{"compound": "hydroxylated monoclinic HfO₂ (1̄11) facet with 2.3 terminal OH and 2.3 μ-OH groups per nm²", "system": "surface Hf atom (bonded to 6 O, and to O of the adsorbate; 1.6 Å below the adsorbate-free surface's top heavy atom; one of 2 alike) beside intact adsorbed SO2, adsorbate coverage of 0.76 per nm²", "method": "r2SCAN+rVV10", "shortest Hf–O bond length [Å]": 2.02, "max. Hf-O bond distance [Å]": 2.51, "d(Hf–O_ads) [Å]": 2.25}